According to Meep, on r2SCAN with the gap of HSE06, AgCuNiSnO4 (P2/m) has a wire-grid extinction ratio at 248 nm of 34.7 dB and a wire-grid transmittance at 248 nm of 44 %. According to an index that was given by hand, Pu2AlSi2 (P4/mbm) (gap: HSE06, wavelength: 248, period: 100, width: 30, height: 150) (remark: with an index that was given by hand) has a wire-grid extinction ratio at 248 nm of 21.8 dB, a wire-grid transmittance at 248 nm of 44 %, a film's refractive index n at 248 nm of 1.53 and a film's extinction coefficient k at 248 nm of 2.08. According to an index that was given by hand, HfRu3B (Pm-3m) (gap: HSE06, wavelength: 248, period: 100, width: 30, height: 150) (remark: with an index that was given by hand) has a wire-grid extinction ratio at 248 nm of 28.9 dB, a wire-grid transmittance at 248 nm of 48 %, a film's refractive index n at 248 nm of 1.93 and a film's extinction coefficient k at 248 nm of 2.59. According to Meep, on r2SCAN+rVV10, PbSi3Te4 (Pm-3m) has a wire-grid extinction ratio at 248 nm of 7.7 dB and a wire-grid transmittance at 248 nm of 36 %. At the Meep, on r2SCAN level, V6MnGa (P4/mmm) shows a wire-grid extinction ratio at 248 nm of 27.1 dB and a wire-grid transmittance at 248 nm of 55 %. According to Meep, on r2SCAN+rVV10, Tl5Bi (C2/m) has a wire-grid extinction ratio at 248 nm of 16.8 dB and a wire-grid transmittance at 248 nm of 46 %. At the Meep, on r2SCAN level, NaPrPb (P6_3/mmc) shows a wire-grid extinction ratio at 248 nm of 21.7 dB and a wire-grid transmittance at 248 nm of 46 %. At the Meep, on r2SCAN level, L12 MnPt3 (Pm-3m) shows a wire-grid extinction ratio at 248 nm of 20.1 dB and a wire-grid transmittance at 248 nm of 48 %. At the Meep, on r2SCAN level, cubic FeGe shows a wire-grid extinction ratio at 248 nm of 35.6 dB and a wire-grid transmittance at 248 nm of 46 %. At the Meep, on r2SCAN with the gap of HSE06 level, Gd2O2Te (I4/mmm) shows a wire-grid extinction ratio at 248 nm of 40.8 dB and a wire-grid transmittance at 248 nm of 41 %. At the Meep, on r2SCAN+U with the gap of HSE06 level, FeAlTiO5 (Cmc21) shows a wire-grid extinction ratio at 248 nm of 15.9 dB and a wire-grid transmittance at 248 nm of 59 %. According to Meep, on r2SCAN with the gap of HSE06, triclinic CuWO4 (P-1) has a wire-grid extinction ratio at 248 nm of 6.2 dB and a wire-grid transmittance at 248 nm of 80 %. According to Meep, on r2SCAN+U with the gap of HSE06, MgNi2W3O12 (P2/c) has a wire-grid extinction ratio at 248 nm of 16.0 dB and a wire-grid transmittance at 248 nm of 52 %. At the Meep, on r2SCAN level, MnPt5 (P4/mmm) (gap: HSE06, wavelength: 248, period: 100, width: 30, height: 150) shows a wire-grid extinction ratio at 248 nm of 19.2 dB and a wire-grid transmittance at 248 nm of 46 %. According to Meep, on r2SCAN+U with the gap of HSE06, TiVO4 (Cmmm) (gap: HSE06, wavelength: 248, period: 100, width: 30, height: 225) has a wire-grid extinction ratio at 248 nm of 62.9 dB and a wire-grid transmittance at 248 nm of 25 %.